DFT results

| Compound | Symmetry | System | Method | Remark | Result |
|---|---|---|---|---|---|
| Zr2Ir3In2 | R-3m, rhombohedral | neutral vacancy on the Ir sublattice (V(Ir)) (11-fold site), 28-atom cell, from the pure elements | vdW-DF | doubtful: it includes the strain energy of another functional's geometry | formation energy 1.83 eV |
| Nb2C | Pnma | V substituting for Nb (site 2 of 2), 1 in 16 | PBEsol | - | density of states within about 0.4 eV of the Fermi energy 0.498 states/eV per atom |
| Au5Sn4 | I4/m | (001) surface, 8.1 Å film | WC | doubtful: it includes the strain energy of another functional's geometry | surface energy per unit area 0.72 J/m^2 |
| BaAg4Sb2 | P42/mnm | (001) surface, 11.2 Å film | PET-OMAD-S (machine-learned potential) | - | surface energy per unit area 0.65 J/m^2 |
| BaIrNiZn | R3m | - | LDA | - | density of states within about 0.4 eV of the Fermi energy 0.736 states/eV per atom |
| TiAl3-type Pd3In | - | substitutional Lu impurity at the Pd site (Lu(Pd)) (site 1 of 2), 1 in 24 | PBEsol | - | density of states within about 0.4 eV of the Fermi energy 0.431 states/eV per atom |
| K4AgCl5 | I4, tetragonal | - | PBEsol | - | B0 20 GPa |
| InNbO4 (indium niobate) | P2/c, monoclinic | substitutional Te impurity at the In site (Te(In)), 1 in 4 | AM05 | - | total magnetization of the cell 0.969 μB; highest spin moment of any atom 0.250 μB |